indium gallium aluminum nitride (InGa4Al3N8) (space group No. 160) was studied in DFT (r2SCAN) (remark: without LO-TO splitting), where its highest zone-center phonon frequency equals 827 cm⁻¹.

Within DFT (r2SCAN), the Ti-Ni-Co-Al compound TiNiCoAl (space group No. 216) (8 GPa) (remark: without LO-TO splitting) is found to have a highest zone-center phonon frequency of 364 cm⁻¹.